## Pb₃Si (space group P3m1)
PBEsol results
lowest zone-center optical phonon frequency (negative if imaginary): 11.38 cm-1

## YInN2 (space group P4/mmm)
PBE results
lowest zone-center optical phonon frequency (negative if imaginary): 111.0 cm-1

## La2O2Se (space group P-3m1)
PBEsol results
lowest zone-center optical phonon frequency (negative if imaginary): 104.6 cm-1
mean clamped-ion dielectric constant: 5.756

## InGaSb2 (space group P3m1)
PET-OMAD-S (machine-learned potential) results
lowest zone-center optical phonon frequency (negative if imaginary): 33.88 cm-1

## ordered Ge₀.₅Sn₀.₅O₂ (space group Cmmm), +3% strain along the [010] axis, no transverse cell relaxation
SevenNet-l3i5 (machine-learned potential) results
lowest zone-center optical phonon frequency (negative if imaginary): 129.5 cm-1

## V₃Al (space group Pm3̄n)
PET-OMat-S (machine-learned potential) results
lowest zone-center optical phonon frequency (negative if imaginary): 93.92 cm-1

## CuAu-ordered GaAs₀.₅Sb₀.₅
PET-OMAD-S (machine-learned potential) results
lowest zone-center optical phonon frequency (negative if imaginary): 66.20 cm-1

## cubic RbPbI3 (space group Pm-3m)
PET-OMAD-S (machine-learned potential) results
lowest zone-center optical phonon frequency (negative if imaginary): -32.69 cm-1

## Ba₂ZrPbO₆ (space group P4/mmm)
SevenNet-0 (machine-learned potential) results
lowest zone-center optical phonon frequency (negative if imaginary): -71.61 cm-1

## AuLiTe₄ (space group P2/c)
PET-MAD-S 1.6 (machine-learned potential) results
lowest zone-center optical phonon frequency (negative if imaginary): 37.35 cm-1

## Ga2AlPAs2 (space group P3m1), +2.4% uniaxial strain along [0001]
PBE results
lowest zone-center optical phonon frequency (negative if imaginary): 61.88 cm-1

## GeSi₈C (space group Imm2)
GFN1-xTB (tight binding) results
lowest zone-center optical phonon frequency (negative if imaginary): 81.79 cm-1